At the rev-vdW-DF2 level, WNb2S2Te4 [P3m1, trigonal] shows a volume of 23.9 Å³/atom.
At the SevenNet-0 (machine-learned potential) level, NiCu6Zn [P4/mmm] (+1.5% biaxial strain in the (001) plane) shows a volume of 12.0 Å³/atom.
According to PBEsol, YAuO2 [P63/mmc] (+3% uniaxial strain along [11-20]) (remark: without LO-TO splitting) has a highest zone-center phonon of 682 cm-1.
At the PBEsol level, Hf4ZrN4 [I4/m, tetragonal] shows a density of states within about 0.2 eV of the Fermi level of 0.420 states/eV per atom, a shear modulus (Hill average) of 129.7 GPa, a Young's modulus (Hill average) of 329.6 GPa, an elastic constant C11 of 430.0 GPa, an elastic constant C12 of 125.3 GPa and an elastic constant C13 of 152.8 GPa.